DFT results

r2SCAN run on RuTh₆Sb₂ [#189] finished: bulk modulus = 81 GPa